Simulation summary

Task: estimate the r²SCAN molecular dynamics result for the recoil ejection of F from the surface of F-substituted Si(100)-(2×1):OH,H (1.7 F/nm² replacing OH, originally one OH and one H per dimer with every OH on the same side of the row) (F atom 0.66 Å below the topmost atom, with 1 F-Si bond to the surface, recoil along the outward surface normal, 1.18 nm² cell, 0 K) (remark: this method missed its lab check on differences between elements' cohesive energies).
Answer: critical recoil energy 6.72 eV and ratio of the recoil energy threshold to the removal energy with atoms held fixed 1.16

Q: What does r²SCAN molecular dynamics give for the recoil ejection of SiF3 from the surface of slab of Si0.5Ge0.5(100)-(2×1) with each dimer atom capped by a single H and HF subsequently added at an areal density of 2.4 nm⁻² (COM kick to SiF3 along the outward normal, 1 Si-Ge bond to slab, group's Si at depth 1.01 Å from topmost atom, A_cell = 1.22 nm², T = 0 K) (remark: not checked against measurements; the threshold for a recoil of one of its atoms alone could be quite different)?
A: The critical recoil energy is 4.00 eV and the ratio of the recoil energy threshold to the removal energy with atoms held fixed is 1.35.